HSE06 gives NiAlMo8W2 [P-1] a volume per atom of 15.1 A^3/atom.
MACE-MPA-0 (machine-learned potential) gives Mo2W4VTa [P-4m2] a volume per atom of 15.9 A^3/atom.